| Formula | Space group | Case | Theory | E_form [eV atom⁻¹] |
|---|---|---|---|---|
| orthorhombic YZrIrO₆ (yttrium zirconium iridium oxide) | Pca2₁, No. 29 | - | r²SCAN | -2.62 |
| triclinic AgMnSbO₄F₂ | P1̄, No. 2 | - | r2SCAN+U+rVV10 | -1.74 |
| monoclinic Zr₃N₄ (zirconium nitride) | C2/m, No. 12 | NM calculation | r²SCAN | -1.79 |
| tetragonal intermetallic InBi | P4/nmm, No. 129 | - | r²SCAN | -0.03 |